Al7BN8 [Cm], In on Al's site, an ordered alloy, on the 4b site with 4 N neighbours at a mean 1.90 Å | DD-RSH-CAM (remark: a charge may not be stable; the carriers may be the host's own) | acceptor level (0/−) above E_v: 5.26 eV | acceptor level (0/−) below E_c: 0.65 eV | double acceptor level (−/2−) above E_v: 5.36 eV | double acceptor level (−/2−) below E_c: 0.55 eV
single-atom Ti adsorbate on free-standing puckered SnS monolayer | r2SCAN+rVV10 with spin–orbit coupling (remark: the same atoms are lower as another defect; an unsure charge correction; such values missed their lab check) | double donor level (2+/+) above E_v: 0.57 eV | double donor level (2+/+) below E_c: 1.22 eV | absolute (+2/+1) transition level (vacuum level = 0): -4.39 eV